First-principles data

r2SCAN+rVV10 predicts that Ga3AsTe2Se in Cm has a distance to the next valence band of 0.28 eV.